Calculated properties

Task: estimate the QSGW result for Rb4Ti2NH2OF15 (space group P1).
Answer: theoretical energy gap 9.77 eV

Task: estimate the r²SCAN+rVV10 result for CoGaTaS5 (space group P3m1).
Answer: crystallographic density D_x 5.51 g/cm^3, energy above the lowest-energy combination of other phases 149 meV atom⁻¹, cohesive energy 4.70 eV per atom and electronic density of states at the Fermi level N(E_F) 0.38 per eV per atom

Task: estimate the HSE06 hybrid DFT result for ordered Sn0.5Ge0.5S (space group No. 4).
Answer: theoretical minimum direct band gap 2.24 eV

Task: estimate the r²SCAN+rVV10 result for ZnNi2MoP3 (space group No. 6).
Answer: mean atomic volume 13.4 Å³/atom

Q: What does r²SCAN+U give for GaIn3Fe3MnO12 (space group No. 63)?
A: The modulus of elasticity in shear is 77 GPa and the modulus of elasticity is 203 GPa.

Q: What does r2SCAN meta-GGA give for MoRuScO6 (space group No. 35) (remark: the magnetic order is undecided)?
A: The max. atomic moment is 1.02 μ_B, the μ_0M_s is 0.12 T and the magnitude of the spin polarisation P at the Fermi energy is 42 %.

Task: estimate the r2SCAN meta-GGA result for La2FeNiSi2 (space group P-4m2).
Answer: theoretical energy gap 0.00 eV

Task: estimate the r2SCAN meta-GGA result for Ru2AuYO6 (space group No. 63).
Answer: E_form -1.60 eV per atom

Task: estimate the r2SCAN meta-GGA result for IrZnCa2O6 (space group No. 14).
Answer: stabilization energy of the most stable spin configuration found, collinear or not, relative to the trial's own configuration 0.0 meV per magnetic atom, energy lowering due to spin noncollinearity with the structure frozen 0.0 meV per magnetic atom, energy lowering from the most stable collinear to a non-collinear spin structure 0.0 meV per magnetic atom, noncoplanar stabilization energy relative to the most stable coplanar or collinear spin configuration 0.0 meV per magnetic atom, energy of the FM state above the lowest magnetic order (collinear or noncollinear) 31 meV per magnetic atom and magnetisation μ₀M with spins free to rotate 0.00 T

Q: What does r²SCAN, quasi-harmonic to first order give for Re4Os5B (space group P-6m2)?
A: The r2SCAN-calculated average linear thermal expansivity at T = 300 K is 4.7 ppm/°C, the mean α_L (r²SCAN, 300–1000 K) is 5.0 ppm/°C, the average Grüneisen parameter at 300 K (r2SCAN) is 2.01 and the α_V B_T (300 K, r²SCAN) is 5.65 MPa/K.

Q: What does r2SCAN meta-GGA give for Co2BaO4 (space group No. 88)?
A: The mean atomic volume is 13.3 Å³/atom.

Q: What does HSE06 hybrid DFT give for Zn3Te2Se (space group No. 9)?
A: The theoretical minimum direct band gap is 2.23 eV.

Task: estimate the PBEsol+DMFT at 600 K with a fixed double counting, paramagnetic result for Al16Fe4Nb3Ti (space group No. 123) (double counting: fixed, bands: pbesol, kelvin: 600).
Answer: DMFT bandgap E_g in the PM phase 0.0 eV, m*/m_band (DMFT) 1.65, Sommerfeld parameter γ per f.u. in dynamical mean-field theory (DMFT) 88.8 mJ/(mol K²), maximum persistent local moment μ_loc (one Cartesian component, paramagnetic DMFT) 0.77 μ_B and largest instantaneous local magnetic moment along one axis from DMFT 1.77 μ_B

Task: estimate the r2SCAN meta-GGA result for MgSc3Si (space group No. 129) (remark: the magnetic order is undecided).
Answer: max. atomic moment 0.11 μ_B, μ_0M_s 0.04 T, magnitude of the spin polarisation P at the Fermi energy 21 % and lowest energy among non-FM spin configurations, referenced to FM 2 meV per magnetic atom

Task: estimate the r2SCAN meta-GGA result for InNiC (space group No. 6).
Answer: crystallographic density D_x 6.95 g/cm^3, energy above the lowest-energy combination of other phases 67 meV atom⁻¹, cohesive energy 4.97 eV per atom and electronic density of states at the Fermi level N(E_F) 0.37 per eV per atom

Task: estimate the r²SCAN+rVV10 result for Ca3CTe (space group No. 221).
Answer: E_form -0.71 eV per atom

Q: What does HSE06 hybrid DFT give for CsNa7S20 (space group Pm)?
A: The theoretical minimum direct band gap is 2.80 eV, the theoretical band gap with SOC is 2.78 eV, the crystallographic density D_x is 2.18 g/cm^3 and the energy above the lowest-energy combination of other phases is 24 meV atom⁻¹.

Task: estimate the HSE06+D3 result for Mg9Sb4As2 (space group C2/m).
Answer: HSE06 bulk modulus 53 GPa, shear modulus calculated with the HSE06 hybrid functional 21 GPa, Young's modulus calculated with HSE06 57 GPa, ratio of bulk modulus K to shear modulus μ 2.49 and lowest shear modulus over all planes and directions 7.3 GPa

Q: What does r²SCAN+U give for Mn3O4 (space group No. 141)?
A: The stabilization energy of the most stable spin configuration found, collinear or not, relative to the trial's own configuration is 0.0 meV per magnetic atom, the energy lowering due to spin noncollinearity with the structure frozen is 0.0 meV per magnetic atom, the energy lowering from the most stable collinear to a non-collinear spin structure is 0.0 meV per magnetic atom, the noncoplanar stabilization energy relative to the most stable coplanar or collinear spin configuration is 0.0 meV per magnetic atom, the energy of the FM state above the lowest magnetic order (collinear or noncollinear) is 44 meV per magnetic atom and the magnetisation μ₀M with spins free to rotate is 0.00 T.

Task: estimate the r2SCAN meta-GGA result for the (111) surface of Cs3CaInSn3 (space group Pnma) (remark: may be polar).
Answer: E_surf 0.26 J/m^2

Task: estimate the HSE06 hybrid DFT result for Cr2Ge3O9 (space group No. 15).
Answer: theoretical energy gap 4.35 eV

Q: What does r2SCAN meta-GGA give for YMo2N3 (space group Cmcm)?
A: The net magnetic moment μ is 0.00 μB/atom.

Q: What does r2SCAN meta-GGA give for Co2PdPtGe2 (space group P21/m)?
A: The incompressibility is 186 GPa.

Q: What does r²SCAN+DMFT at 600 K, paramagnetic give for Th2CrN3 (space group No. 71) (double counting: following, bands: r2scan, kelvin: 600)?
A: The DMFT bandgap E_g in the PM phase is 0.0 eV, the maximum persistent local moment μ_loc (one Cartesian component, paramagnetic DMFT) is 2.58 μ_B and the largest instantaneous local magnetic moment along one axis from DMFT is 2.94 μ_B.

Q: What does r2SCAN meta-GGA give for La3BaO3 (space group No. 6)?
A: The net magnetic moment μ is 0.01 μB/atom.

Q: What does r2SCAN meta-GGA give for Pt2TiSc (space group No. 25)?
A: The crystallographic density D_x is 11.64 g/cm^3, the energy above the lowest-energy combination of other phases is 13 meV atom⁻¹, the cohesive energy is 6.18 eV per atom and the electronic density of states at the Fermi level N(E_F) is 0.39 per eV per atom.

Task: estimate the r²SCAN+rVV10 result for In2ZnCuLiTe5 (space group No. 1).
Answer: theoretical energy gap 1.08 eV

Task: estimate the r2SCAN meta-GGA result for WVCr4S12 (space group No. 38).
Answer: modulus of elasticity in shear 21 GPa and modulus of elasticity 52 GPa

Q: What does r2SCAN meta-GGA give for PdB3 (space group P1)?
A: The mean atomic volume is 9.3 Å³/atom.

Task: estimate the r2SCAN meta-GGA result for the (001) surface plane of ordered Sn0.5Ge0.5 (space group No. 11).
Answer: E_surf 0.83 J/m^2

Q: What does r2SCAN meta-GGA give for CaLa2Te4 (space group I-42d) (gap: HSE06, wavelength: 589, thickness: 500)?
A: The theoretical Kane energy E_P of the lowest direct interband transition is 0.20 eV.

Task: estimate the r²SCAN+rVV10 result for RuTiS3 (space group No. 14).
Answer: mean atomic volume 16.6 Å³/atom